First-principles data

In<sub>3</sub>TiO<sub>6</sub> (space group R3)
functional: SevenNet-0 (machine-learned potential)
isotropic shear modulus μ (Hill approximation): 44.12 GPa
VRH-averaged elastic modulus E: 119.0 GPa
highest zone-center phonon frequency of the computed cell: 505.8 cm⁻¹
enthalpy of mixing ΔH<sub>mix</sub> from the R-3c end members In<sub>2</sub>O<sub>3</sub> and Ti<sub>2</sub>O<sub>3</sub>: 11.27 meV/atom

ordered MgCdSn<sub>0.5</sub>Si<sub>0.5</sub>O<sub>4</sub> (space group Imm2)
functional: SevenNet-0 (machine-learned potential)
isotropic shear modulus μ (Hill approximation): 37.95 GPa
VRH-averaged elastic modulus E: 103.7 GPa
highest zone-center phonon frequency of the computed cell: 731.3 cm⁻¹
enthalpy of mixing ΔH<sub>mix</sub> from the F-43m end members Mg<sub>4</sub>SnSiO<sub>8</sub> and Cd<sub>4</sub>SnSiO<sub>8</sub>: 32.60 meV/atom

Pd<sub>2</sub>Pt<sub>3</sub> (space group C2/m)
functional: PET-OMAD-S (machine-learned potential)
isotropic shear modulus μ (Hill approximation): 50.94 GPa
VRH-averaged elastic modulus E: 142.8 GPa

ordered In<sub>0.5</sub>Ga<sub>0.5</sub>S<sub>0.75</sub>Te<sub>0.25</sub> (space group Cm)
functional: PET-OMAD-S+D3(BJ) (machine-learned potential)
isotropic shear modulus μ (Hill approximation): 15.11 GPa
VRH-averaged elastic modulus E: 38.87 GPa